| crystal | symmetry | system | functional | remark | effective activation energy for Si-vacancy-mediated diffusion in the basal plane at 300 °C (formation + migration) [eV] | effective activation energy for W-vacancy-mediated diffusion in the basal plane at 300 °C (formation + migration) [eV] | basal-plane apparent activation energy for diffusion by the Si interstitial mechanism at 300 °C, formation plus migration [eV] |
|---|---|---|---|---|---|---|---|
| Si2W | I4/mmm, #139 | off-stoichiometric, +0.2 at.% Si | r2SCAN + dilute-defect thermodynamics | this method missed its lab check on diffusion in compounds; may not be converged with the cell's size | 3.69 | 6.33 | 5.34 |